Calculated properties

| Crystal | Case | Theory | Remark | Result |
|---|---|---|---|---|
| clean Ru(0001) | reaction NiCp2 → C10H9Ni* + H* (by C-H scission; NiCp2 = bis(cyclopentadienyl)nickel) at a full inhibitor layer of (dimethylamino)trimethylsilane (bound by SiMe3(NMe2) → SiC5H14N* + ½ H2; 1.9 per nm²), less one molecule per cell,, 1.57 nm² supercell | r2SCAN+rVV10 | - | partial charge of the reacting Ru atom at the transition state from Bader analysis 0.11 e; partial charge of the reacting C atom at the transition state from Bader analysis -0.27 e; partial charge of the reacting H atom at the transition state from Bader analysis -0.06 e |
| amorphous MoO3 with 4.1 OH per nm² (a model of molybdenum's native oxide), carrying the product of O-H* + Ru(tmm)(CO)3 → O-Ru(CO)3(tmm·H)* | reaction Ru(CO)3(tmm·H)* + H2 → Ru(CO)2(tmm·H)(H2)* + CO, 1.46 nm² cell | r2SCAN+rVV10 | one patch of a glass that a learned potential made | partial charge of the reacting Ru atom at the transition state from Bader analysis 1.00 e; partial charge of the reacting C atom at the transition state from Bader analysis 1.19 e |
| O-precovered W(110) (θ = 0.5 ML, threefold hollows, 2×1 structure) | reaction Ru(tmm)(CO)3 → Ru(tmm)(CO)2* + CO* (Ru(tmm)(CO)3 = tricarbonyl(trimethylenemethane)ruthenium), 1.13 nm² supercell | r2SCAN+rVV10 | the saddle may be that of another motion | partial charge of the reacting Ru atom at the transition state from Bader analysis 0.74 e; partial charge of the reacting C atom at the transition state from Bader analysis 0.92 e |
| amorphous RuO2 film on Ru(0001) bearing 3.8 OH/nm² (model of the native oxide on Ru) | reaction Ru(EtCp)2 → C14H17Ru* + H* (by C-H scission, and then H2O leaves to the gas; Ru(EtCp)2 = bis(ethylcyclopentadienyl)ruthenium) at a full inhibitor layer of pyridine (bound by pyridine → pyridine*; 1.9 per nm²), less one molecule per cell,, 1.57 nm² supercell | r2SCAN+rVV10 | an unconfirmed saddle; one patch of a glass that a learned potential made | partial charge of the reacting Ru atom at the transition state from Bader analysis 1.38 e; partial charge of the reacting O atom at the transition state from Bader analysis -1.09 e; partial charge of the reacting C atom at the transition state from Bader analysis -0.40 e; partial charge of the reacting H atom at the transition state from Bader analysis 0.41 e |
| amorphous WO3 with 4.1 OH per nm² (a model of tungsten's native oxide), carrying the product of O-H* + Ru(acac)2(CO)2 → O-Ru(acac)(CO)2* + Hacac | reaction Ru(acac)(CO)2* + H2 → RuH(CO)2* + Hacac, 1.46 nm² cell | r2SCAN+rVV10 | one patch of a glass that a learned potential made; the precursor's own reaction is doubtful | partial charge of the reacting Ru atom at the transition state from Bader analysis 1.21 e |
| hydroxylated monoclinic ZrO2(-111), with 4.5 bridging OH per nm², carrying the product of Ru(dmbd)(CO)3 → Ru(dmbd)(CO)2* + CO | reaction Ru(dmbd)(CO)2* + H2 → Ru(dmbd)(CO)(H2)* + CO, 1.33 nm² supercell | r2SCAN+rVV10 | - | partial charge of the reacting Ru atom at the transition state from Bader analysis 0.81 e; partial charge of the reacting C atom at the transition state from Bader analysis 0.97 e |
| amorphous Ta2O5 with 4.7 OH per nm², carrying the product of Ru(PhEt)(Et-chd) → RuC8H12* + C8H10* (and then C8H10 leaves to the gas) | reaction Ru(Et-chd)* + H2 → Ru(H2)* + Et-chd (with the co-reactant's H-H bond parted), 1.27 nm² supercell | r2SCAN+rVV10 | one patch of a glass that a learned potential made; the precursor's own reaction is doubtful; the slab has a lower form | partial charge of the reacting Ru atom at the transition state from Bader analysis 0.79 e |
| clean Cu(111) | reaction RuO4 → RuO3* + O* at a full inhibitor layer of butyl(dimethylamino)dimethylsilane (bound by SiMe2(nBu)(NMe2) → SiC8H20N* + ½ H2; 1.3 per nm²), 1.48 nm² supercell | r2SCAN+rVV10 | - | partial charge of the reacting Ru atom at the transition state from Bader analysis 1.48 e; partial charge of the reacting O atom at the transition state from Bader analysis -1.03 e |
| pristine NiSi(010) in the Pnma setting, where b is the smallest lattice parameter | reaction Ru(EtCp)2 → Ru(EtCp)* + EtCp* (Ru(EtCp)2 = bis(ethylcyclopentadienyl)ruthenium), 1.13 nm² supercell | r2SCAN+rVV10 | crowded by its periodic images; the slab has a lower form | partial charge of the reacting Ru atom at the transition state from Bader analysis -0.02 e |
| amorphous Al2O3 with 7.2 OH per nm², carrying the product of O-H* + RuCpEt(CO)2 → O-RuEt(CO)2* + CpH | reaction RuEt(CO)2* + H2 → RuH(CO)2* + C2H6, 1.11 nm² cell | r2SCAN+rVV10 | one patch of a glass that a learned potential made; the precursor's own reaction is doubtful; the slab has a lower form | partial charge of the reacting Ru atom at the transition state from Bader analysis 1.05 e; partial charge of the reacting C atom at the transition state from Bader analysis -0.18 e |
| amorphous TiO2 with 4.1 OH per nm², carrying the product of O-H* + RuCpEt(CO)2 → O-Ru(C5H5)(CO)2* + C2H6 | reaction Ru(C5H5)(CO)2* + H2 → RuH(CO)2* + CpH, 1.46 nm² cell | r2SCAN+rVV10 | one patch of a glass that a learned potential made | partial charge of the reacting Ru atom at the transition state from Bader analysis 1.07 e |
| clean Rh(111) | reaction RuO4 → RuO3* + O*, 0.99 nm² supercell | r2SCAN+rVV10 | r2SCAN+rVV10's magnetism here may be an artefact | partial charge of the reacting Ru atom at the transition state from Bader analysis 1.51 e; partial charge of the reacting O atom at the transition state from Bader analysis -0.86 e |